Simulation summary

Si2B11As (Cm) / r2SCAN+rVV10 / formation energy from the elements -0.14 eV per atom